Task: estimate the r2SCAN+rVV10 result for TiAl(001) deposited on CaHBr(001) (remark: this method failed a lab check: work of separation).
Answer: separation work 0.68 J/m2

Task: estimate the r2SCAN+rVV10 result for the Hf-terminated HfB2(0001)/Rh(111) interface (remark: this method failed its lab check).
Answer: ideal work of separation (W_sep) 6.16 J/m2, adhesion energy W_ad (capped at twice the metal's surface energy) 5.34 J/m2 and contact angle θ 0 °

Q: What does r2SCAN+rVV10 give for Fe3Si(111) deposited on Ga2Te5(100) (remark: this method failed a lab check: work of separation)?
A: The separation work is 2.45 J/m2.

Task: estimate the r2SCAN+rVV10 result for CaBr2(100) deposited on ZnAl2S4(100).
Answer: separation work 0.80 J/m2, shortest distance across the interface 2.41 angstrom and interface dipole -0.20 eV

Q: What does r2SCAN+rVV10 give for YbHg(110) deposited on NiSi2(110)?
A: The separation work is 2.48 J/m2, the shortest distance across the interface is 2.82 angstrom and the contact potential across the interface is -1.47 eV.

Task: estimate the r2SCAN+rVV10 result for YSb(100) deposited on Ta2B(211).
Answer: separation work 2.34 J/m2, shortest distance across the interface 2.53 angstrom and contact potential across the interface -0.47 eV

Task: estimate the r2SCAN+rVV10 result for NbO(100) deposited on Ti2AlN(0001).
Answer: separation work 4.03 J/m2, shortest distance across the interface 2.43 angstrom and contact potential across the interface -1.41 eV

Q: What does r2SCAN+rVV10 give for NiAl(110) deposited on Si2N2O(110) (remark: this method failed a lab check: work of separation)?
A: The separation work is 1.71 J/m2.

Q: What does r2SCAN+rVV10 give for the LaInO3(100)/Al3Sc(111) interface (remark: this method failed its lab check)?
A: The ideal work of separation (W_sep) is 1.95 J/m2, the adhesion energy W_ad (capped at twice the metal's surface energy) is 1.95 J/m2 and the contact angle θ is 73 °.

Q: What does r2SCAN+rVV10 give for ScAl3(111) deposited on TiAl(101)?
A: The separation work is 3.48 J/m2, the shortest distance across the interface is 2.75 angstrom and the contact potential across the interface is 0.01 eV.

Q: What does r2SCAN+rVV10 give for LaInO3(110) deposited on MgAl2C2(0001)?
A: The separation work is 1.57 J/m2, the shortest distance across the interface is 1.81 angstrom and the interface dipole is 0.01 eV.

Q: What does r2SCAN+rVV10 give for MoSi2(001) deposited on Ga(001)?
A: The separation work is 1.93 J/m2, the shortest distance across the interface is 2.43 angstrom and the contact potential across the interface is 0.40 eV.

Task: estimate the r2SCAN+rVV10 result for hexagonal Co(0001) deposited on KNdTe2(0001) (remark: this method failed a lab check: work of separation).
Answer: separation work 0.36 J/m2

Task: estimate the r2SCAN+rVV10 result for SrHg(100) deposited on LaSF(001) (remark: this method failed a lab check: work of separation).
Answer: separation work 0.92 J/m2

Task: estimate the r2SCAN+rVV10 result for Fm-3m HoAs(100) on P213 RuSi(100) (remark: this method failed a lab check: work of separation).
Answer: separation work 2.01 J/m2

Q: What does r2SCAN+rVV10 give for ZrTe(10-10) deposited on Sr2Ta2O7(010) (remark: this method failed a lab check: work of separation)?
A: The separation work is 0.40 J/m2.

Task: estimate the r2SCAN+rVV10 result for Zr3Te(110) deposited on MgO2H2(0001) (remark: this method failed a lab check: work of separation).
Answer: separation work 1.63 J/m2

Q: What does r2SCAN+rVV10 give for PdCoO2(01-12) deposited on ScSi(010)?
A: The separation work is 2.37 J/m2, the shortest distance across the interface is 1.93 angstrom and the contact potential across the interface is 2.42 eV.

Task: estimate the r2SCAN+rVV10 result for P63/mcm Ti5Si3(10-10) on Pm-3m Sc3InN(110).
Answer: separation work 2.51 J/m2, shortest distance across the interface 2.35 angstrom and contact potential across the interface 0.86 eV

Task: estimate the r2SCAN+rVV10 result for CuTe(001) deposited on ferroelectric orthorhombic HfO2(100) (remark: this method failed a lab check: work of separation).
Answer: separation work 0.30 J/m2

Q: What does r2SCAN+rVV10 give for the TaN-terminated Ta2N(−12−11)/Pd(001) interface (remark: this method failed its lab check)?
A: The ideal work of separation (W_sep) is 4.61 J/m2, the adhesion energy W_ad (capped at twice the metal's surface energy) is 4.20 J/m2 and the contact angle θ is 0 °.

Q: What does r2SCAN+rVV10 give for P4/nmm SrHBr(001) on R-3m KTbS2(10-14)?
A: The separation work is 0.50 J/m2, the shortest distance across the interface is 2.96 angstrom and the interface dipole is 0.83 eV.

Task: estimate the r2SCAN+rVV10 result for GaP(110) deposited on ZnSiAs2(110).
Answer: separation work 1.93 J/m2, minimum film–substrate interatomic distance 2.28 angstrom and interface dipole 0.03 eV

Q: What does r2SCAN+rVV10 give for P-3m1 BaMg2P2(0001) on Cm ScAl3N4(010) [wurtzite (11-20)]?
A: The separation work is 1.69 J/m2, the shortest distance across the interface is 1.97 angstrom and the interface dipole is -0.46 eV.

Task: estimate the r2SCAN+rVV10 result for AlInN2(010) [wurtzite (10-10)] deposited on rhombohedral Al2O3(01-12).
Answer: separation work 1.27 J/m2, shortest distance across the interface 2.02 angstrom and interface dipole -0.46 eV

Q: What does r2SCAN+rVV10 give for Cu3Sn(100) deposited on MoP(0001)?
A: The separation work is 3.77 J/m2, the shortest distance across the interface is 2.54 angstrom and the contact potential across the interface is 0.49 eV.

Task: estimate the r2SCAN+rVV10 result for HfTe5(010) deposited on YSF(0001) (remark: this method failed a lab check: work of separation).
Answer: separation work 0.31 J/m2

Q: What does r2SCAN+rVV10 give for NbSb2(10-1) deposited on Ti2AlC(0001)?
A: The separation work is 2.82 J/m2, the shortest distance across the interface is 2.56 angstrom and the contact potential across the interface is 0.05 eV.

Task: estimate the r2SCAN+rVV10 result for R-3c NdAlO3(0001) on R-3m AgScO2(0001).
Answer: separation work 1.68 J/m2, shortest distance across the interface 2.07 angstrom and interface dipole 1.87 eV

Q: What does r2SCAN+rVV10 give for Ba3Nb2O8(0001) deposited on MnPS3(001)?
A: The separation work is 0.31 J/m2, the shortest distance across the interface is 3.55 angstrom and the interface dipole is -0.37 eV.

Task: estimate the r2SCAN+rVV10 result for Mo2N(001) deposited on BaSe3(100) (remark: this method failed a lab check: work of separation).
Answer: separation work 2.45 J/m2

Task: estimate the r2SCAN+rVV10 result for Hf(0001) deposited on Ti3AlC(100).
Answer: separation work 3.87 J/m2, shortest distance across the interface 2.20 angstrom and contact potential across the interface 0.22 eV